{"formula": "(010)-oriented CdHg4ZnS6 surface", "sg": "#8", "case": "thickness t = 12.2 Å", "xc": "r²SCAN", "EA [eV]": 4.92}
{"formula": "ScGaMgO4", "sg": "#160", "case": "Al dopant on a Mg site (Al_{Mg}), 1 out of 4", "xc": "MACE-MPA-0 (machine-learned potential)", "substitution energy E_sub [eV]": -0.55}
{"formula": "Mg5La4Y", "sg": "P4/mmm", "xc": "r²SCAN", "near-Fermi-level density of states (DOS, window half-width ≈ 0.2 eV) [states/eV per atom]": 1.078}
{"formula": "RbAg2AuSe2", "sg": "#12", "xc": "vdW-DF", "remark": "doubtful: it relaxed to a cell whose proportions differ from the given one's by over 8%", "theoretical electronic band gap [eV]": 1.64}
{"formula": "La3Co7Ga2", "sg": "#12", "case": "Hg dopant on a Ga site (Hg_{Ga}), 1 out of 6", "xc": "r²SCAN", "near-Fermi-level density of states (DOS, window half-width ≈ 0.4 eV) [states/eV per atom]": 0.760, "DOS spin polarization near EF [%]": -39.08, "total spin moment ms of the cell [μB]": 23.31, "max. atomic spin moment ms [μB]": 1.719}
{"formula": "Cd4Zn3S5Te2", "sg": "#160", "case": "neutral Cu interstitial (Cu_{i}), supercell size: 42 atoms, reference: pure elements", "xc": "SOGGA", "remark": "doubtful: it includes the strain energy of another functional's geometry", "formation energy E_f [eV]": 1.47}
{"formula": "Ga3Bi", "sg": "P4mm", "xc": "r²SCAN", "remark": "doubtful", "near-Fermi-level density of states (DOS, window half-width ≈ 0.4 eV) [states/eV per atom]": 0.452}
{"formula": "Ag3GaTe4", "sg": "#121", "xc": "HSE", "near-Fermi-level density of states (DOS, window half-width ≈ 0.4 eV) [states/eV per atom]": 0.529}